Ga3Al5N7As (space group Cm), Sn substituting for Ga (site 1 of 3), 1 in 6 by HSE06 (remark: doubtful: the cell isn't fully relaxed) => substitution energy 2.71 eV
Hf5TiTe6 (space group P-62m) by r2SCAN-L (remark: doubtful: it includes the strain energy of another functional's geometry) => energy of formation -0.68 eV/atom
In2Ge2O7 (space group Fd-3m), Sc substituting for In, 1 in 8 by SevenNet-l3i5+D3(BJ) (machine-learned potential) => substitution energy -4.89 eV
CaPbSn₂O₆ (space group Amm2), neutral point defect Pb_Sn, 30-atom cell, from the pure elements by PBEsol (remark: doubtful: the cell isn't fully relaxed) => defect formation energy 2.56 eV
Mg₂Cd₂Hg₄TeSe₇ (space group I4mm) by mBEEF => density of states within about 0.4 eV of the Fermi level 0.330 states/eV per atom
LaSi2TaO8 (space group I-4), neutral Ta-on-Si antisite (site 2 of 2), 24-atom cell, from the pure elements by r2SCAN+rVV10 => defect formation energy 1.70 eV
Y₃Ir₂Pd (space group Cmmm) by MS1 (remark: doubtful: it includes the strain energy of another functional's geometry) => energy of formation -0.80 eV/atom
Hf₂NbVN₄ (space group Cm) by SOGGA => volume 10.5 Å³/atom